Task: estimate the PBEsol + Landauer transport result for C at the symmetric (20-21)[1-210] tilt GB in Ru (hcp) (interstitial solute, N/A = 1.39 nm⁻²) (remark: the same calculation in r2SCAN missed its lab check on pure metals' clean boundaries; may not be converged).
Answer: added area-specific resistance vs. the undoped boundary -0.036 fΩ m², RA product 0.436 fΩ m², average probability of electron reflection 39.5 % and Landauer conductance divided by cross-sectional area 0.9043 ×10¹⁵ S/m²

Q: What does r²SCAN + Landauer transport give for interstitial oxygen in the asymmetric Σ75 52.2° grain boundary (3 -4 0)/(2 -11 10) of body-centred cubic molybdenum (site 88 of 142, sorted from most to least stable with an ML potential, 0.67 solute atoms nm⁻²) (remark: this method missed its lab check on pure metals' clean boundaries)?
A: The added area-specific resistance vs. the undoped boundary is 0.041 fΩ m², the RA product is 0.986 fΩ m², the electron reflection coefficient R (mean), (3 -4 0) side incidence is 54.1 %, the electron reflection coefficient R (mean), (2 -11 10) side incidence is 53.4 % and the Landauer conductance divided by cross-sectional area is 0.5449 ×10¹⁵ S/m².